First-principles data

## Al₅Cu₂Hf (space group I4/mmm, #139)
r2SCAN results
density: 6.13 g/cm³
energy above competing phases: 27 meV/atom
states at Fermi level: 0.25 per eV per atom

## PdSmSb₂ (space group P4/nmm, #129)
r2SCAN results
density: 8.54 g/cm³
energy above competing phases: 37 meV/atom
states at Fermi level: 0.58 per eV per atom

## Al₂FeMn (space group P4/mmm, #123)
r2SCAN results
density: 5.12 g/cm³
energy above competing phases: -19 meV/atom
cohesive energy: 4.07 eV/atom
states at Fermi level: 0.46 per eV per atom

## K2MnO4 (space group Pnma)
r²SCAN+U results
density: 2.86 g/cm³
energy above competing phases: -5 meV/atom
measured: density = 2.8 g/cm³ (296 K)

## W₂Ba₅N₇ (space group P-1, #2)
r2SCAN results
density: 6.62 g/cm³
energy above competing phases: -3 meV/atom
cohesive energy: 5.37 eV/atom

## Sr2TeCl2 (space group P-3m1)
r²SCAN+rVV10 results
density: 3.93 g/cm³
energy above competing phases: 16 meV/atom
cohesive energy: 4.36 eV/atom

## Pt₁₂Si₅ (space group I4/m, #87)
r2SCAN results
density: 16.42 g/cm³
energy above competing phases: 122 meV/atom
cohesive energy: 5.96 eV/atom
states at Fermi level: 0.35 per eV per atom
measured: density = 16.11 g/cm³ (β, Ni12P5 type)

## In₃PTe₃ (space group Pmn2₁, #31)
r²SCAN+rVV10 results
density: 5.51 g/cm³
energy above competing phases: 16 meV/atom
cohesive energy: 3.10 eV/atom